crystal & symmetry & system & functional & mean density of states in a window of roughly ±0.4 eV centred on E$_{F}$ [states/eV per atom] \\
\hline
Ca$_{2}$CuGe$_{3}$Pt$_{4}$ & P$\bar{4}$m2 & neutral vacancy on the Ge sublattice (5-fold site), periodic cell with 30 atoms & HSE06 & 0.382 \\
NTi$_{2}$Zn MAX phase & - & Ti-site Pb, sublattice concentration 1/16 & optB88-vdW & 0.530 \\
AuMgO$_{2}$ & Cmmm & - & revTPSS & 0.241 \\
2H-silver & - & - & r²SCAN+SOC & 0.266 \\